DFT results

| crystal | space group | case | theory | remark | result |
|---|---|---|---|---|---|
| quartz (silicon(IV) oxide) | P3_221, #154 | gold at an interstitial site (Au_i), spin-polarized, total moment 1 μB at charge state 0 and 0 μB at charge state -1, not the lowest-energy structure but a metastable one at charge state -1 | DD-r2SCAN | one charge is never the lowest (negative U); such values missed their lab check | vertical emission energy for radiative electron capture at charge state 0 2.34 eV; vertical defect-to-conduction-band transition energy, initial charge -1 5.18 eV; vertical emission energy for radiative capture of a hole by the defect in charge state -1 5.40 eV; vertical optical ionization energy, hole to the valence band, initial charge state 0 8.24 eV |
| the reaction SiI2N(C(CH3)(NCH(CH3)2))(CH(CH3)2)* → iPr-amd* + SiI2* on Si-terminated NiSi2(111) | - | iPr-amd: N,N'-diisopropylacetamidinate | rev-vdW-DF2 | a reactant or product has no intact minimum; further bonds break past the saddle | nitrogen-silicon distance in the activated complex (bond being broken) 2.54 Å; imaginary frequency of the transition state (magnitude, rigid slab) 75 cm⁻¹; Bader charge on the adsorbate in the transition state (net) -0.73 e; E_ZPE(TS) − E_ZPE(IS) -0.05 eV |
| amorphous indium gallium oxide with an atomic In:Ga ratio of 3:1 | - | O atom (neighbours Ga at 1.84 Å (which has 4 O), In at 2.08 Å (5 O), In at 2.13 Å (5 O); 2.16 Å from the defect) at an O vacancy (charge +2; the missing O was bonded to 4 In; nearest metals In at 2.3 Å, In at 2.3 Å, In at 2.5 Å, In at 3.0 Å and In at 3.2 Å), broadening of 1 eV, energy axis shifted so the ZnO peak matches experiment | LAK with a full core hole on r2SCAN geometries | not checked against measurements; a learned potential made the glass; includes a lasting rearrangement of the glass | peak absorption cross section at the oxygen K edge (1st peak out of 2) 1.16 Mb; cross section at the 2nd of 2 maxima in the O K-edge NEXAFS 0.34 Mb |
| interstitial hydrogen close to the interface of nitridated SiO2 on the polar faces of 4H-SiC | - | 1.1 Å into the a-SiO2 film from interface 1 (Si-polar 4H-SiC(0001) in contact with nitrided SiO2), 1-fold C-coordinated at charge +2, 1-fold Si-coordinated at charge -1 | TASK | one site in one model; includes a wider rearrangement of the stack; the same calculation in HSE06 missed its lab check | U_eff = E(q+1) + E(q−1) − 2E(q) at q = +1 1.99 eV |
| 2H-aluminium nitride | - | substitutional gold on the aluminum site (AuAl) | r2SCAN with HSE06 band edges | - | zero-phonon line for hole capture in charge state -2 2.97 eV; Franck–Condon relaxation energy on hole trapping by the -2 charge state 0.55 eV; average phonon energy for hole capture in charge state -2 70 meV; classical barrier for nonradiative hole capture in charge state -2 2.66 eV; full width at half maximum of the emission band at 300 K for hole capture at charge -2 0.49 eV |
| fcc Rh(111)/B (3.6 atoms/nm²)/fcc Rh(111) interface | - | from bottom to top, no twist between close-packed directions, aligned leads | r²SCAN | an idealized interface | areal Bader charge density of the B 1.1 e/nm² |
| vanadium disilicide | P6_222, #180 | hydrogen at an interstitial site (H_i), ground-state configuration, H adjacent to 2 V and 2 Si | r²SCAN | - | minimum H-V distance 1.76 Å; minimum H-Si distance 1.79 Å; distance from H to the nearest ideal Si lattice site 1.64 Å |
| clean (100) surface of TiN | - | F atom (in C4F5; bonded to C; one of 4 alike) of reacted hexafluorobutadiene (split into C4F5 (on Ti) and F (on Ti)), areal coverage of 0.86 per square nanometer | r2SCAN on r2SCAN+rVV10 geometries | other products may be lower; the hole is probably overscreened in this small cell; a charge-transfer final state, so the main line may lie higher | q_Bader(F) with the core hole (hole charge included) 0.04 e; adsorbate Bader electron gain in the core-hole state (overstates charge transfer) 0.56 |
| gaseous SnHCl3⁻ | - | doublet, anion of: trichlorohydridotin | ωB97X-D3(BJ) | - | lowest Hirshfeld spin population among the chlorine atoms 0.15; maximum Hirshfeld net spin (α − β) at any one chlorine centre 0.17 |
| orthorhombic Hf0.5Zr0.5O2 between W(001) electrodes | - | O atom (bonded to 2 Zr at 2.10 to 2.13 Å and 2 Hf at 2.15 to 2.35 Å; 4.4 Å into the orthorhombic Hf0.5Zr0.5O2 from the electrode's outer plane that the polarization points away from) in a stack | LAK ΔSCF on r2SCAN geometries | atoms' shifts narrowly missed their lab check; one small model of the interface; the oxide's binding energies are probably too high | O 1s core-level binding energy referenced to EF and calibrated against one experimental peak 531.59 eV |
| the reaction CH3CNHC* → CH3CNC* + H* on Ru(0001) | - | - | harmonic transition-state theory on optB88-vdW//rev-vdW-DF2 | the same calculation in rev-vdW-DF2 missed its lab check on barriers | log10 kf(200 °C) in s⁻¹ 2.3; log10 kf(300 °C) in s⁻¹ 4.3; log10 kf(400 °C) in s⁻¹ 5.6; log10 of the reverse reaction rate per site in s⁻¹ at unit coverages and 300 °C 1.8 |
| gas-phase reaction MoF6 + Si(NH2)4 → Mo(NHSi(NH2)3)F5 + HF | - | second reactant: a molecular model of an amino group; surface modeled: silicon nitride | ωB97M-V//ωB97X-D3(BJ) | not checked against measurements | 298 K reaction enthalpy 8.3 kJ mol⁻¹; Gibbs free energy of the products relative to the reactants at 100 °C and 1 bar 7.3 kJ mol⁻¹; Gibbs free energy of the products relative to the reactants at 200 °C and 1 bar 7.8 kJ mol⁻¹; Gibbs free energy of the products relative to the reactants at 300 °C and 1 bar 8.3 kJ mol⁻¹; Gibbs free energy of the products relative to the reactants at 400 °C and 1 bar 8.8 kJ mol⁻¹ |